Crystal	System	Method	Interatomic distance d_B–N from the defect B, averaged over 2 adjacent N atoms [angstrom]
gallium(III) nitride	complex formed by a gallium vacancy defect and gallium-site boron, charge state -1, C1 symmetry	PBEsol at r2SCAN's lattice	1.613